When DyHg2 in P6/mmm is calculated with r²SCAN (remark: 4f moments left out), the log moment slope with log volume is -1.00 and the hydrostatic bulk modulus is 72.2 GPa.